Simulation summary

At the BEEF-vdW level, CrNi9Sc2 (P4/mmm, tetragonal) (+1.5% strain applied along the [001] axis) shows a total magnetic moment per atom of 0.1 μB per atom.

At the r2SCAN level, Rb2PbSb2 (Ibam) (remark: doubtful) shows an orientationally averaged effective hole mass (harmonic average) of 1.050 mₑ.